First-principles data

## Si–O bond breaking in Si(OH)3-OGa(OH)2(H2O) (a cluster representing gallium silicate) via H3O⁺-assisted hydrolysis in water, 3 further explicit waters, etchant at 1 mol/L, associative path
ωB97M-V/SMD//B3LYP-D4 results
remark: this method missed its lab check; includes the metal's uptake of water; the metal may hold too few waters; forms with a further bridge, which can be much lower, were left out
Gibbs energy of the second intermediate relative to the separated reactants (adduct, 25 °C): 19.0 kJ/mol
Gibbs energy of the third transition state relative to the separated reactants (Si-O breaks, 25 °C): 34.0 kJ/mol
Gibbs energy of the product complex relative to the separated reactants (25 °C): 1.9 kJ/mol

## breaking of the Si–O bond in the SiO2 model compound Si(OSiH3)2(OH)-OSiH3 by HF combined with HCl under aqueous conditions, 3 further explicit waters, etchant at 1 mol/L, its parts already together, associative path
ωB97M-V/C-PCM//B3LYP-D4 results
remark: this method missed its lab check
Gibbs energy of the second intermediate relative to the separated reactants (adduct, 25 °C): 61.6 kJ/mol
Gibbs energy of the third transition state relative to the separated reactants (H transfer, 25 °C): 62.0 kJ/mol